Calculated properties

When the gas-phase reaction GaCl2(NMe2) → GaHCl2 + MeN=CH2 is calculated with ωB97M-V//PBE0-D3(BJ) (remark: not checked against measurements), the enthalpy of activation at 298 K (one step) is 184.0 kJ/mol, the Gibbs free energy of activation at 298 K and 1 bar (one step) is 184 kJ/mol, the Gibbs free energy of activation at 500 K and 1 bar (one step) is 184 kJ/mol and the Gibbs free energy of activation at 700 K and 1 bar (one step) is 183 kJ/mol.
We ran r2SCAN-D4//PBE0-D3(BJ) on the gas-phase reaction Bi(NMe2)3 + HF → BiF(NMe2)2 + HNMe2 (remark: not checked against measurements; the saddle lies below the separated products; the reactants first form a complex; the barrier from the reactants' complex may be much higher) and found that its enthalpy of activation at 298 K (one step, relative to separated reactants) is -75.6 kJ/mol.
We ran PBE0-D3(BJ)//ωB97X-D3(BJ) on the gas-phase reaction Si(CH3)3(N(CH3)2) + Si(OH)3(Si(OH)3) → Si(CH3)3(Si(OH)3) + Si(OH)3(N(CH3)2) (second reactant: a molecular model of an oxygen vacancy, which is an Si-Si bond; surface modeled: silica) (remark: not checked against measurements; part of the path wasn't followed, so the barrier may be higher) and found that its ΔH‡ (298 K, singlet path, vs. separated reactants) is 101.4 kJ/mol.
We ran r2SCAN-D4//ωB97X-D3(BJ) on the gas-phase silylation Ru(Me-amd)2(CO)2 + Si2H6 → Ru(Me-amd)(SiH3)(CO)2 + SiH3N(C(CH3)(NCH3))(CH3) (Me-amd: N,N'-dimethylacetamidinate) (remark: not checked against measurements) and found that its ΔH‡ (298 K, singlet path, vs. separated reactants) is 98.0 kJ/mol.
When the gas-phase reaction SiH3Me + HF → SiH3F + CH4 is calculated with r2SCAN-D4//PBE0-D3(BJ) (remark: not checked against measurements; the barrier from the reactants' complex may be much higher), the enthalpy of activation at 298 K (one step, relative to separated reactants) is 129.4 kJ/mol.
When the gas-phase reaction CH3NCHC(CH2)OH → CH3NCHCCH + H2O is calculated with PBE0-D3(BJ) (remark: the same calculation in ωB97M-V missed its lab check on main-group barriers), the activation enthalpy at 298 K (one step) is 342.1 kJ/mol and the single-step activation entropy at 298 K and 1 bar is 11 J/(mol K).
When the gas-phase proton-transfer reaction GeH4 + HCl → GeH3Cl + H2 is calculated with CCSD(T)//ωB97X-D3(BJ) (remark: the same calculation in ωB97M-V missed its lab check on activation energies; its basis overbinds saddles with such heavy atoms, so the barrier is probably too low), the ΔH‡ (298 K, singlet path, vs. separated reactants) is 179.6 kJ/mol.
When the gas-phase reaction Si(CH3)2(N(CH3)2)2 + SiCl(OSiH3)3 → SiCl(CH3)2(N(CH3)2) + Si(OSiH3)3(N(CH3)2) (second reactant: a molecular model of a chloride; surface modeled: silica) is calculated with ωB97M-V//ωB97X-D3(BJ) (remark: not checked against measurements; part of the path wasn't followed, so the barrier may be higher), the ΔH‡ (298 K, singlet path, vs. separated reactants) is 77.4 kJ/mol.
We ran ωB97M(2)//PBE0-D3(BJ) on the gas-phase reaction ZrMe4 + NH3 → ZrMe3(NH2) + CH4 (remark: not checked against measurements; the barrier from the reactants' complex may be much higher) and found that its enthalpy of activation at 298 K (one step, relative to separated reactants) is 30.9 kJ/mol.
When the gas-phase protolysis Si(CH3)3(N(CH3)2) + HI → SiI(CH3)2(N(CH3)2) + CH4 is calculated with r2SCAN-D4//ωB97X-D3(BJ) (remark: the same calculation in ωB97M-V missed its lab check on activation energies), the ΔH‡ (298 K, singlet path, vs. separated reactants) is 88.6 kJ/mol.
We ran r2SCAN-D4//ωB97X-D3(BJ) on the addition channel of the gas-phase RuO4 + CH3OH reaction leading to RuO3(CH3O)(OH) (remark: not checked against measurements) and found that its ΔH‡ (298 K, singlet path, vs. separated reactants) is 86.3 kJ/mol.
When the gas-phase reaction SiH2(NEt2)2 → SiH3(NEt2) + EtN=CHMe is calculated with ωB97M(2)//PBE0-D3(BJ) (remark: not checked against measurements), the enthalpy of activation at 298 K (one step) is 299.2 kJ/mol.
When the ligand-exchange pathway from MoCl5 + Zn(C2H5)2 to Mo(C2H5)Cl4 + Zn(C2H5)Cl in the gas phase is calculated with ωB97M-V//ωB97X-D3(BJ) (remark: not checked against measurements), the H(TS) − H(separated reactants) at 298 K on the doublet (S = 1/2) surface is -22.6 kJ/mol.
We ran r2SCAN-D4//PBE0-D3(BJ) on the gas-phase reaction BCl3 + NH3 → BCl2(NH2) + HCl (remark: not checked against measurements; the barrier from the reactants' complex may be much higher) and found that its enthalpy of activation at 298 K (one step, relative to separated reactants) is 4.5 kJ/mol.
We ran PBE0-D3(BJ)//ωB97X-D3(BJ) on the gas-phase oxygen transfer Rh(acac) + N2O → RhO(acac) + N2 (acac: acetylacetonate) (remark: the same calculation in ωB97M-V missed its lab check on activation energies; a ground state's spin is unsure) and found that its transition-state enthalpy relative to the separated reactants at 298 K for the triplet pathway is 23.9 kJ/mol.
We ran CCSD(T)//ωB97X-D3(BJ) on the gas-phase proton-transfer reaction RhCl3 + HCOOH → Rh(HCOO)Cl2 + HCl (remark: the same calculation in ωB97M-V missed its lab check on activation energies; a ground state's spin is unsure; its basis overbinds saddles with such heavy atoms, so the barrier is probably too low) and found that its transition-state enthalpy relative to the separated reactants at 298 K for the triplet pathway is -12.6 kJ/mol.
We ran PW6B95-D3(BJ)//ωB97X-D3(BJ) on the gas-phase protolysis WO2Cl2 + N2H4 → WO2(NH2NH)Cl + HCl (remark: the same calculation in ωB97M-V missed its lab check on activation energies) and found that its ΔH‡ (298 K, singlet path, vs. separated reactants) is 12.4 kJ/mol.
We ran ωB97M(2)//PBE0-D3(BJ) on the gas-phase reaction SnH3(OEt) → SnH2 + EtOH (remark: not checked against measurements) and found that its enthalpy of activation at 298 K (one step) is 198.0 kJ/mol.
When the gas-phase reaction SiH3(NSi2H6) + NH3 → SiH3(NH2) + disilazane (NSi2H6: disilylamido) is calculated with r2SCAN-D4//PBE0-D3(BJ) (remark: not checked against measurements; the barrier from the reactants' complex may be much higher), the enthalpy of activation at 298 K (one step, relative to separated reactants) is 105.5 kJ/mol.
When the gas-phase reaction H2O + cyclo[OSiH2OSiH2OSiH2OSiH2] → HOSiH2OSiH2OSiH2OSiH2OH (second reactant: a molecular model of a siloxane ring of four Si; surface modeled: silica) is calculated with PW6B95-D3(BJ)//ωB97X-D3(BJ) (remark: not checked against measurements), the ΔH‡ (298 K, singlet path, vs. separated reactants) is 103.7 kJ/mol.
When the formation of CpNiH and SiHCl2CH2CHCH2 from CpNi(allyl) and SiH2Cl2 by gas-phase ligand exchange is calculated with PW6B95-D3(BJ)//ωB97X-D3(BJ) (remark: not checked against measurements; the saddle lies below the separated products), the transition-state enthalpy relative to the separated reactants at 298 K for the triplet pathway is 65.4 kJ/mol.
When the gas-phase oxidative addition Ir(acac)(CO)2 + SiH2Cl2 → Ir(SiH2Cl)(acac)Cl(CO)2 (acac: acetylacetonate) is calculated with PBE0-D3(BJ)//ωB97X-D3(BJ) (remark: the same calculation in ωB97M-V missed its lab check on activation energies; part of the path wasn't followed, so the barrier may be higher), the ΔH‡ (298 K, singlet path, vs. separated reactants) is 73.4 kJ/mol.
We ran PBE0-D3(BJ)//ωB97X-D3(BJ) on the gas-phase reaction Al(CH3CH(CH3)O)(CH3)2 + Si(OCH3)(OSiH3)3 → Al(OSi(OSiH3)3)(CH3CH(CH3)O)(CH3) + C2H6 (second reactant: a molecular model of a methoxy group; surface modeled: silica) (remark: not checked against measurements) and found that its ΔH‡ (298 K, singlet path, vs. separated reactants) is 145.7 kJ/mol.
We ran CCSD(T)//PBE0-D3(BJ) on the gas-phase reaction AlH2(NH2) → AlH + NH3 (remark: not checked against measurements) and found that its enthalpy of activation at 298 K (one step) is 295.2 kJ/mol.
When the gas-phase ligand exchange Mo(N(CH3)2)4 + SiH2Cl2 → Mo(N(CH3)2)3Cl + SiH2ClN(CH3)2 is calculated with PW6B95-D3(BJ)//ωB97X-D3(BJ) (remark: not checked against measurements), the ΔH‡ (298 K, singlet path, vs. separated reactants) is 14.7 kJ/mol.
We ran r2SCAN-D4//PBE0-D3(BJ) on the gas-phase reaction Ti(OEt)4 + H2 → TiH(OEt)3 + EtOH (remark: not checked against measurements; the saddle lies below the separated products) and found that its enthalpy of activation at 298 K (one step, relative to separated reactants) is 127.4 kJ/mol.
When the gas-phase reaction Ti(N(CH3)2)2Cl2 → TiH(N(CH3)2)Cl2 + CH3NCH2 is calculated with ωB97M-V//PBE0-D3(BJ) (remark: this method missed its lab check on main-group barriers; the saddle lies below the separated products), the activation enthalpy at 298 K (one step) is 197.1 kJ/mol.
When the gas-phase reaction Si(CH3)3(OCH3) + Si(OH)(OSiH3)3 → Si(OH)(CH3)3 + Si(OCH3)(OSiH3)3 (second reactant: a molecular model of a lone silanol; surface modeled: silica) is calculated with PBE0-D3(BJ)//ωB97X-D3(BJ) (remark: not checked against measurements; part of the path wasn't followed, so the barrier may be higher), the ΔH‡ (298 K, singlet path, vs. separated reactants) is 67.0 kJ/mol.
When the gas-phase reaction TaF5 + H2 → TaHF4 + HF is calculated with PBE0-D3(BJ) (remark: not checked against measurements; the saddle lies below the separated products), the enthalpy of activation at 298 K (one step, relative to separated reactants) is 139.9 kJ/mol and the entropy change from separated reactants to the transition state of one step (298 K, 1 bar) is -109 J/(mol K).
We ran r2SCAN-D4//PBE0-D3(BJ) on the gas-phase reaction AlCl2(OEt) → AlHCl2 + MeCHO (remark: not checked against measurements; the saddle lies below the separated products) and found that its enthalpy of activation at 298 K (one step) is 130.4 kJ/mol.
We ran ωB97M(2)//PBE0-D3(BJ) on the gas-phase reaction SnH3(NEt2) → SnH3(NHEt) + C2H4 (remark: not checked against measurements) and found that its enthalpy of activation at 298 K (one step) is 261.0 kJ/mol.
We ran r2SCAN+rVV10//PBE0-D3(BJ) on the gas-phase reaction cyclo[CH(SiI3)CHCHCHCH] → cyclo[C(SiI2)CHCHCHCH] + HI (remark: the same calculation in ωB97M-V missed its lab check on main-group barriers; the saddle lies below the separated products) and found that its activation enthalpy at 298 K (one step) is 243.4 kJ/mol.